DFT results

With r²SCAN, we obtain for YScRh5P2 (P4/mmm, No. 123) a ρ of 8.53 g/cm^3, an E_hull (compound itself excluded from the hull) of -29 meV/atom, an energy of cohesion of 5.78 eV atom⁻¹ and a DOS at E_F of 0.38 per eV per atom.
Calculations on Tl2In2Te3 (R-3m, No. 166) with r²SCAN+rVV10 yield a ρ of 6.71 g/cm^3, an energy of cohesion of 2.86 eV atom⁻¹ and a DOS at E_F of 0.11 per eV per atom.